First-principles data

* CaZn4SeTe4 [Imm2]: DFT-PBEsol electron effective mass m* 0.12 m_0
* silver lithium aluminum selenide (AgLiAl2Se4) [I-4]: WC electron effective mass m* 0.18 m_0
* strontium copper silver arsenide (Sr3CuAg2As3) [R32], under 2 GPa: TM density of states within about 0.2 eV of the Fermi energy 0.202 states/eV per atom
* intermetallic W5Ag [Cmmm], biaxially strained by -1% in the (001) plane: MACE-MPA-0 (machine-learned potential) lowest q = 0 optical phonon frequency ν_opt (minus sign if imaginary) 64.65 cm⁻¹
* In2SSeTe [Cm]: PET-OMat-S+D3(BJ) (machine-learned potential) formation enthalpy -0.44 eV per atom
* LuCuNO [P4/mmm]: DFT (LDA) density of states within about 0.2 eV of the Fermi energy 0.537 states/eV per atom, ⟨vF⟩ 3.508 10⁵ m/s
* platinum nickel silicide (PtNiSi4) [R-3m]: DFT-PBEsol density of states within about 0.2 eV of the Fermi energy 0.315 states/eV per atom, Drude plasma energy ħω_p averaged over directions 5.318 eV, Drude plasma frequency for light polarized in the basal plane 5.511 eV, free-carrier plasma energy in the c direction 4.909 eV, direction-averaged resistivity scaling figure of merit (ρ0λ) 12.92 10⁻¹⁶ Ω m², in-plane ρ0 × λ (⊥ c) 11.70 10⁻¹⁶ Ω m²
* strontium calcium sulfide (Sr3CaS4) [Cmmm]: DFT-PBEsol mean atomic volume 25.5 Å^3/atom
* BaCuAgSnS3Se [P1]: GW (G0W0 from r2SCAN) theoretical Eg 1.67 eV
* intermetallic FeCo4Pd [P3m1]: SevenNet-l3i5 (machine-learned potential) (remark: without LO-TO splitting) highest phonon wavenumber at q = 0 (without LO–TO splitting) 357 cm⁻¹
* magnesium lead sulfide (MgPb4S5) [Immm]: LDA (VWN) theoretical Eg 0.35 eV
* Pd2Al [C2/m]: hybrid DFT (HSE06) theoretical Eg 0.00 eV
* intermetallic Ti3Ru4Pt [Pmmm]: MACE-MPA-0 (machine-learned potential) (remark: without LO-TO splitting) highest phonon wavenumber at q = 0 (without LO–TO splitting) 273 cm⁻¹
* intermetallic Sc2VZn [P4/mmm], at the lattice parameters of Sc2NbZn: HISS (remark: doubtful) ⟨vF⟩ 3.989 10⁵ m/s
* potassium telluride (K2Te5) [C2/m]: DFT (r2SCAN) (remark: without LO-TO splitting) highest phonon wavenumber at q = 0 (without LO–TO splitting) 165 cm⁻¹
* dhcp Pd [P63/mmc], +1.6% uniaxial strain along [11-20], other dimensions held: GFN1-xTB (tight binding) (remark: without LO-TO splitting) highest phonon wavenumber at q = 0 (without LO–TO splitting) 184 cm⁻¹
* TiHfIr2 [P4/mmm]: DFT (r2SCAN) density of states within about 0.2 eV of the Fermi energy 0.579 states/eV per atom, ⟨vF⟩ 3.971 10⁵ m/s, Drude plasma energy ħω_p averaged over directions 4.835 eV, Drude plasma frequency for light polarized in the basal plane 4.617 eV, free-carrier plasma energy in the c direction 5.242 eV, direction-averaged resistivity scaling figure of merit (ρ0λ) 11.58 10⁻¹⁶ Ω m²
* Rb2MnI4 [I4/mmm], -2.25% biaxial strain in the (001) plane: hybrid DFT (HSE06) highest Γ-point phonon frequency of the simulation cell 163.9 cm⁻¹, largest local magnetic moment (spin contribution) 4.640 Bohr magnetons, energy relative to the unstrained structure 3.566 meV/atom, half-trace of the in-plane stress tensor (compression negative) -0.606 GPa
* InBr2Cl [P1]: optB88-vdW theoretical minimum direct band gap 2.420 eV
* yttrium gallium aluminum phosphide (YGa4AlP6) [P3m1]: DFT-PBEsol (remark: without LO-TO splitting) highest phonon wavenumber at q = 0 (without LO–TO splitting) 432 cm⁻¹
* Cs2KCuF6 [Fm-3m], -1.6% biaxial strain in the (111) plane: PBEsol+D3(BJ) largest local magnetic moment (spin contribution) 1.127 Bohr magnetons
* BaCaPBr [R3m]: PET-OMat-S+D3(BJ) (machine-learned potential) elastic stiffness c44 19.57 GPa, Poisson's ratio (Hill) 0.258, polycrystalline P-wave velocity 3.881 km s⁻¹, isotropic aggregate VS 2.216 km s⁻¹, elastic Debye temperature θD 232.9 K
* α-NaFeO2-type SrHfN2: DFT-PBEsol mean atomic volume 14.0 Å^3/atom
* ScOCl [Pmmn]: HSE12 theoretical Eg 6.52 eV
* BaPdP [P63/mmc]: WC elastic stiffness c33 111.6 GPa, elastic stiffness c44 31.13 GPa, Poisson's ratio (Hill) 0.324, polycrystalline P-wave velocity 4.335 km s⁻¹, isotropic aggregate VS 2.212 km s⁻¹, elastic Debye temperature θD 256.7 K
* antimony sulfochloride [C2/m]: rVV10 mean atomic volume 26.0 Å^3/atom
* TiSiC2 [P-4m2]: DFT (LDA) (remark: doubtful: the gap is so narrow that the bands may be inverted) electron effective mass m* 0.46 m_0
* Mg4ZnS4Te [I-4]: DFT (r2SCAN) lowest q = 0 optical phonon frequency ν_opt (minus sign if imaginary) 90.77 cm⁻¹
* BeZn4S4Te [R3m], -2.4% uniaxial strain along [11-20]: DFT-PBEsol mean atomic volume 19.6 Å^3/atom
* AgCd2InS4 [I-42m]: r2SCAN+D3(BJ)-ATM (remark: without LO-TO splitting) highest phonon wavenumber at q = 0 (without LO–TO splitting) 318 cm⁻¹
* Lu2PtAl3 [R-3m]: BEEF-vdW formation enthalpy -0.76 eV per atom
* strontium calcium nitride (SrCa2N2) [P-3m1]: SevenNet-l3i5 (machine-learned potential) formation enthalpy -0.69 eV per atom